- In2AlAs3 (I-4m2), (001) surface, ending in half a plane of In over As and In, from the bulk band edges: HSE electron affinity 3.71 eV
- Al4RuSc5(100) slab (P4/mmm, #123), top layer RuAl3 (out of RuAl4), then 5 Sc: r²SCAN work function 4.11 eV
- lithium cyanamide (I4/mmm, #139), H interstitial (H_i): HSE transition level above valence band (+1/-1) 2.87 eV, transition level below conduction band (+1/-1) 2.03 eV
- Ca11Al14O32 (C2), Al on Ca's site, site 4c at 0.13 0.36 0.39: DD-RSH-CAM (remark: further charges may be stable) transition level above valence band (+1/0) 6.15 eV, transition level below conduction band (+1/0) 1.22 eV, transition level above valence band (0/-1) 6.74 eV, transition level below conduction band (0/-1) 0.64 eV
- Zn2BaF6(11-20) slab (P-31m, #162), top layer 2 F, then F: r²SCAN tensile surface stress averaged over directions 0.4 N/m
- Ca6In2O (Fm-3m), (100) surface, ending in Ca4O over Ca: r²SCAN work function 2.89 eV
- jacobsite (manganese ferrite), (100) surface plane, top layer a half layer of Mn, then 2 O: r2SCAN+U moment within spheres of topmost atoms (Mn) 3.92 μB, moment within spheres of topmost atoms (Fe) 3.84 μB
- Nb4Ti(113) slab (Fmmm, #69), top layer Nb, then Nb and Ti: r²SCAN work function 4.16 eV
- orthorhombic silicon diarsenide, Sn on the As site (Sn_As), site multiplicity 4, Wyckoff letter h, frac. coords 0.1 0.61 0.5: r2SCAN+rVV10 with HSE06 band edges emission width at 300 K (electron capture at charge 0) 0.23 eV
- molybdenite (molybdenum disulphide) (P6_3/mmc, #194), Se–Ti defect pair (Se_S–Ti_Mo): HSE transition level above valence band (0/-1) 0.16 eV, transition level below conduction band (0/-1) 1.27 eV, transition level above valence band (-1/-2) 0.59 eV, transition level below conduction band (-1/-2) 0.85 eV
- Ni2HfSi2 (I4/mmm, #139), neutral Hf vacancy (V_Hf), Hf-rich chemical potentials: r²SCAN defect formation energy 3.99 eV
- Al(OH)2Br·2H2O(110) slab (C2/c, #15), top layer H, then Br: r2SCAN+rVV10 surface energy 0.22 J/m2
- TiZr3N(010) slab (C2/m, #12), top layer ZrTiN, then Zr: r²SCAN work function 3.30 eV
- ordered CdTe0.5Se0.5 (I-42d, #122), Te antisite on the Cd site (Te_Cd): r2SCAN+rVV10 with HSE06 band edges unpaired electrons (charge +2) 0.00, unpaired electrons (charge +1) 1, unpaired electrons (charge 0) 0.00, unpaired electrons (charge -1) 1
- TiCu2Te3 (C2/m, #12), Te vacancy (V_Te), Wyckoff position 4i (0.42, 0, 0.64): r2SCAN with HSE06 band edges (remark: further charges may be stable) unpaired electrons (charge +1) 1
- InGeTe3 (P-31m, #162), As on the Te site (As_Te), in the growth limit that most favours this defect: r2SCAN+rVV10 with HSE06 band edges (remark: further charges may be stable) formation energy with Fermi level at valence band top (charge +3) 1.07 eV, formation energy with Fermi level at valence band top (charge +2) 0.79 eV, formation energy with Fermi level at valence band top (charge +1) 1.07 eV, formation energy with Fermi level at valence band top (charge -1) 1.37 eV
- LuDyO3 (Ia-3, #206), random solid solution: r²SCAN energy of formation -3.88 eV/atom
- BaSr2Pt (Cmcm): r2SCAN+rVV10 states at Fermi level with spin-orbit coupling 0.53 per eV per atom
- B2 ZrPd (Pm-3m), (111) surface, ending in half a plane of Zr over Pd: r²SCAN tensile surface stress averaged over directions 1.1 N/m
- BiInO3 (Pnma), (010) surface, ending in half a plane of BiO over O, from the bulk band edges: HSE ionization energy 5.50 eV
- IrMnCaGe2(103) slab (I-4m2, #119), top layer Ir, then Ge and, on the other side, top layer Mn, then Ge: r²SCAN mean surface energy 1.11 J/m², mean tensile surface stress averaged over directions 0.0 N/m
- InWO4 (Cmmm), (331) surface, ending in O over InWO2: r2SCAN+U outer atoms move out from slab middle (O) 0.29 Å
- La3NbO7 (Cmcm), O vacancy, site 16h at 0.12 0.31 0.53: HSE (remark: further charges may be stable; The perfect crystal gains by a distortion that a defect or a carrier set off in another calculation, so it is probably unstable at 0 K, and these numbers are for the undistorted form) transition level above valence band (+2/+1) 3.79 eV, transition level below conduction band (+2/+1) 0.56 eV
- SnBrCl (Pnma), (100) surface, ending in Cl over Sn, from the bulk band edges: r2SCAN+rVV10 electron affinity 3.28 eV